{"formula": "monoclinic Hf6O", "sg": "C2/m", "case": "S incorporated on the O sublattice (S(O)), 1 in 4", "xc": "MGGAC", "electronic density of states near the Fermi level (within about 0.4 eV) [states/eV per atom]": 0.495}
{"formula": "orthorhombic CuGeO3", "sg": "Pmma", "case": "Se substituting for Ge, 25% Se", "xc": "optB86b-vdW+U", "remark": "not the ground state", "M_tot per cell [μ_B]": 4, "largest atomic spin magnetic moment [μ_B]": 0.782}
{"formula": "monoclinic Ga3La", "sg": "C2/m", "case": "(010) surface plane, 10.6 Å film", "xc": "HSEsol", "calculated band-gap energy [eV]": 0.00}
{"formula": "Cs2KInBr4", "sg": "I4/mmm", "xc": "r²SCAN-L", "ΔHf [eV/atom]": -1.69}
{"formula": "tetragonal Al2SiSe", "sg": "I-42d", "xc": "HSE12", "hole effective mass (harmonic mean over directions) [m_e]": 0.536}
{"formula": "stage-1 LiC6", "xc": "PET-OMat-S (machine-learned potential)", "volume [A^3/atom]": 8.7}
{"formula": "Mo2Se3Te", "case": "sheet", "xc": "HSE06 hybrid DFT", "calculated widest band gap in the vicinity of the Fermi level [eV]": 1.848, "calculated ε(lowest unoccupied) − ε(highest occupied) [eV]": 1.848}
{"formula": "orthorhombic CrBaO4", "sg": "Cmcm", "case": "(001) surface plane, 11.9 Å film", "xc": "HSE06 hybrid DFT", "calculated Eg (direct) [eV]": 4.046, "expt.": "bulk CrBaO4 (Pnma): band gap 2.6 eV"}
{"formula": "Se4TeO", "sg": "C2", "xc": "rev-vdW-DF2", "median optical transition energy E_med [eV]": 2.602, "hole effective mass (harmonic mean over directions) [m_e]": 0.490}
{"formula": "Ru3Rh2CoAl6", "sg": "Immm", "case": "(001) surface, 18.8 Å film", "xc": "HSE03", "remark": "doubtful: it includes the strain energy of another functional's geometry", "surface energy γ [J/m2]": 2.39}
{"formula": "monoclinic Ga4SeS3", "sg": "C2/m", "xc": "r²SCAN+D3(BJ)-ATM", "hole effective mass (harmonic mean over directions) [m_e]": 0.444}
{"formula": "tetragonal SnInAu4Sb2", "sg": "I4/mmm", "case": "(100) surface plane, 5.6 Å film", "xc": "MS-B86bl", "remark": "doubtful", "electronic density of states near the Fermi level (within about 0.2 eV) [states/eV per atom]": 0.529}
{"formula": "Cd4Zn3Te7", "sg": "Imm2", "case": "neutral Cu interstitial, 28-atom cell", "xc": "r2SCAN meta-GGA", "remark": "doubtful: the moment doesn't fit the electron count, so bands are partly filled on this k-mesh", "M_tot per cell [μ_B]": 0.778, "largest atomic spin magnetic moment [μ_B]": 0.146}
{"formula": "orthorhombic Mo4TaTi", "sg": "Cmmm", "case": "(010) surface plane, 4.8 Å film", "xc": "HSE06 hybrid DFT", "E_vac − EF [eV]": 3.49}
{"formula": "CoOsF6", "sg": "R-3", "case": "Zn substituting for Co, 1 in 4", "xc": "r2SCAN meta-GGA", "largest atomic spin magnetic moment [μ_B]": 2.705}
{"formula": "orthorhombic VTiNb2S2O6", "sg": "Amm2", "xc": "r2SCAN meta-GGA", "average distance between S and its 3 nearest neighbours [angstrom]": 2.419}
{"formula": "Zr6PtPd", "sg": "Pm-3", "case": "neutral Pt vacancy, 32-atom cell, from the pure elements", "xc": "HSE06 hybrid DFT", "remark": "doubtful: it includes the strain energy of another functional's geometry", "formation energy [eV]": 5.26}
{"formula": "RuNi3Si8", "sg": "Fmmm", "xc": "optB88-vdW", "electronic density of states near the Fermi level (within about 0.4 eV) [states/eV per atom]": 0.229}
{"formula": "Sc2ZnN", "sg": "Cmcm", "case": "(001) surface, 13.3 Å film", "xc": "HSE12s", "calculated band-gap energy [eV]": 0.00}
{"formula": "tetragonal AlIn2Zr", "sg": "I4/mmm", "xc": "r²SCAN+SOC", "electronic density of states near the Fermi level (within about 0.4 eV) [states/eV per atom]": 0.325}
{"formula": "PdBaAs", "case": "(11-20)-oriented film, about 9 Å thick, with Co for the outermost Pd", "xc": "r2SCAN meta-GGA", "electronic density of states near the Fermi level (within about 0.2 eV) [states/eV per atom]": 0.427, "electron spin polarization in an energy window around EF [%]": -7.14, "largest atomic spin magnetic moment [μ_B]": 1.909}
{"formula": "trigonal Mg2SeI2", "sg": "P-3m1", "xc": "DFT-LDA", "elastic stiffness coefficient c44 [GPa]": 12.64, "polycrystalline Poisson's ratio ν (Hill average)": 0.261}
{"formula": "LaHf2Ir2", "sg": "I4/mmm", "case": "(100) surface, 4.5 Å film", "xc": "GGA-PBEsol", "electronic density of states near the Fermi level (within about 0.2 eV) [states/eV per atom]": 1.054}
{"formula": "Ru5Rh", "case": "(100) film, about 12 Å thick ({10-11} on the underlying hexagonal axes), with Ag for the outermost Ru", "xc": "GGA-PBEsol", "nearest-neighbor distance averaged over all atoms [angstrom]": 2.599, "thickness between the outermost atoms [angstrom]": 11.12, "distance from a substituent to the closest unsubstituted atom of the slab [angstrom]": 2.673}